Simulation summary

MACE-MPA-0 (machine-learned potential) predicts that CaLa2Pt2 (P4/mbm) has an E$_{form}$ of -1.0 eV atom⁻¹. LAK predicts that neutral antisite Al on the Fe sublattice in Al$_2$Fe (Fd$\bar{3}$m, #227) (24-atom supercell, Al-rich conditions) (remark: doubtful: it includes the strain energy of another functional's geometry) has a formation energy E$_f$ of 0.3 eV. r2SCAN+SOC gives vanadium substituting for Ta in Sn$_4$TaTi (I4/mcm, #140) (1/4 substitution) a substitutional energy of 0.0 eV. r²SCAN gives Ga substituting for C in KAgCO3 (Ibca) (1 in 4) a substitutional energy of 2.6 eV. HSE gives NiYMg$_2$(110) surface (Cmcm, #63) (d$_{slab}$ = 11.1 Å) (remark: doubtful: it includes the strain energy of another functional's geometry) a surface energy σ of 1.1 J/m2. PET-OMat-S (machine-learned potential) gives Ag3Br3Cl2 (Cm) a cell volume per atom of 29 Å3/atom. PET-OMAD-S (machine-learned potential) gives Pt$_5$P$_2$(001) surface (C2/c, #15) (d$_{slab}$ = 11.0 Å) a surface energy σ of 1.8 J/m2. GGA-PBEsol predicts that Co substituting for Ag in Ag2IrF6 (P-31m) (1 in 6) has a mean density of states in a window of roughly ±0.4 eV centred on E$_F$ of 0.638 states/eV per atom, a spin polarization near E$_F$ of -43.98 %, a total spin magnetic moment of the cell of 4.998 μ_B and a largest on-site spin moment of 2.631 μ_B. r²SCAN gives a neutral vacancy on the Ag sublattice in Ag$_2$SrBaSb$_2$ (P$\bar{3}$m1, #164) (24-site supercell) an average nearest-neighbor outward relaxation at the defect site of -0.031 Å and a maximum host-atom displacement of 0.080 Å. r²SCAN gives Nb5VCoRh (Pmm2) a cell volume per atom of 16 Å3/atom. r²SCAN gives Ce4 Cu1 In2 Pt3 (Amm2) an E$_{form}$ of -0.9 eV atom⁻¹. GGA-PBEsol gives N substituting for O in PbTiBa$_2$O$_6$ (Fm$\bar{3}$m, #225) (1/18 substitution) a total spin magnetic moment of the cell of 1 μ_B and a largest on-site spin moment of 0.609 μ_B. GGA-PBEsol gives SnIn$_2$Au$_4$Sb (Pmm2, #25) a cell volume per atom of 21 Å3/atom. GGA-PBEsol gives Al$_3$V$_2$ (P4/m, #83) a mean density of states in a window of roughly ±0.4 eV centred on E$_F$ of 0.718 states/eV per atom. r²SCAN predicts that Au substituting for Ni in GaCuNiLa (R3m, #160) (1/8 substitution) has a substitutional energy of -0.2 eV. r2SCAN+rVV10 gives Ni substituting for Al in L21 AlCo$_2$Ta (1/8 substitution) (remark: doubtful) a substitutional energy of 2.0 eV. PET-OMat-S (machine-learned potential) gives Ni4Cu5 (I4/mmm) a cell volume per atom of 11 Å3/atom. DSH gives Sn substituting for As (site 1 of 2) in Al3As2Sb (P63mc) (1 in 16) (remark: doubtful: the k-mesh, or the interpolation on it, may be too coarse) a total spin magnetic moment of the cell of 0.000 μ_B and a largest on-site spin moment of 0.000 μ_B. r²SCAN gives ReNbS$_2$Te$_2$ (Imm2, #44) a mean density of states in a window of roughly ±0.4 eV centred on E$_F$ of 0.497 states/eV per atom. HSE predicts that PbLi$_2$Na$_2$Sb$_2$(10$\bar{1}$1) surface (R$\bar{3}$m, #166) (d$_{slab}$ = 8.4 Å) has a computed bandgap of 0.8 eV. r2SCAN+D4 predicts that a nanosheet of Al$_2$Te$_5$ (C2/m, #12) (3-layer) has a computed lowest direct bandgap of 1.488 eV. HSE predicts that Cu4Ag4Al (Cm) has a computed bandgap of 0.0 eV. r²SCAN predicts that GaZnZr$_4$C$_2$ (P$\bar{6}$m2, #187) has an E$_{form}$ of -0.7 eV atom⁻¹. SG4 gives Sn$_2$La$_2$Sr (P4/mbm, #127) (remark: doubtful: it includes the strain energy of another functional's geometry) an E$_{form}$ of -0.7 eV atom⁻¹.